Simulation summary

Ag1 Cu1 Y1 (I4mm), substitutional calcium impurity at the yttrium site (Ca_Y), 1 in 9 by r²SCAN → substitution energy 0.52 eV
Al1 As2 Ba4 In1 Sn2 (Pm) by r²SCAN → mean distance from Al to its nearest neighbour 2.383 Å, mean distance from In to its nearest neighbour 2.572 Å
Ca3 Pd4 Sn2(010) surface (C2/m), 4.5 Å film by r2SCAN+SOC → work function 2.69 eV
Au4 Hf1 Mg3 (P4/mmm) by HSE06 → density of states within about 0.4 eV of the Fermi level 0.381 states/eV per atom
TaMoSe4 (Pm) by HSE12s → density of states within about 0.2 eV of the Fermi level 0.381 states/eV per atom
Br2 Ca1 Hg1 (R-3m) by PBEsol → bulk modulus 8 GPa
Al4 As3 In4 Sb5 (Cm) by r²SCAN → lattice constant a 12.35 Å, lattice constant b 8.752 Å, lattice constant c 8.738 Å
Zr10NiSnSb4 (C2), neutral Sn-on-Zr antisite (6-fold site), 32-atom cell by r²SCAN → mean outward shift of the defect site's first shell of neighbours 0.094 Å, largest shift of a host atom 0.188 Å
Ba1 P2 Sr1 Zn1 (Cmc21) by PBEsol → volume 26.0 Å³/atom
Ag1 Al1 Y1 (P-6m2) by PBEsol → volume 21.0 Å³/atom
CaMgAgAu4 (I-4m2) by HSE12s → volume 19.8 Å³/atom
Co1 Ir1 Ta10 (C2/m) by PBEsol+DMFT → calculated band gap 0.00 eV
1T-platinum diselenide, substitutional gold impurity at the platinum site (Au_Pt), 1 in 9 by r2SCAN+D3(BJ) → density of states within about 0.4 eV of the Fermi level 0.291 states/eV per atom
WPt5 (R32), neutral Pt vacancy (next to 10 Pt and 2 W), 24-atom cell by r²SCAN → density of states within about 0.4 eV of the Fermi level 0.797 states/eV per atom
Rb2CuCl2Br2 (Cmce), (100) surface, 8.1 Å film by PBEsol (remark: doubtful) → net moment 0.14 μB/atom
Na4 O5 U1(001) surface (I4/m), 4.6 Å film by N12 → electron affinity 2.09 eV
Nb4CoAs (P4/mcc) by HSE06 → density of states within about 0.4 eV of the Fermi level 0.487 states/eV per atom
Pt2Au (P-3m1), (0001) surface, 7.0 Å film by r2SCAN+SOC → work function 5.95 eV
Al1 Ga1 Mo4 W2 (Pmmm) by vdW-DF2 → density of states within about 0.4 eV of the Fermi level 0.482 states/eV per atom, energy of mixing from WMo2Al and WMo2Ga in the P42/mmc structure -0.653 meV/atom
Mn3Co (Fm-3m) by PBEsol (remark: doubtful) → bulk modulus 198 GPa
Mn1 Ni4 Pt1 (P2/m) by r2SCAN+rVV10 → density of states within about 0.4 eV of the Fermi level 0.776 states/eV per atom, spin polarisation near the Fermi level -50.87 %, largest spin moment on one atom 3.778 μB
Al1 Si2 Y1(10-11) surface (P-3m1), 16.9 Å film by HSE06 → work function 4.31 eV
Ag1 Al1 Ni1 Ti3 (I4/mmm) by MACE-MPA-0 (machine-learned potential) → energy of formation -0.18 eV/atom
Co1 Pt3 Se8 (R-3m), substitutional palladium impurity at the platinum site (Pd_Pt), 16.7% Pd by rVV10 → density of states within about 0.4 eV of the Fermi level 0.445 states/eV per atom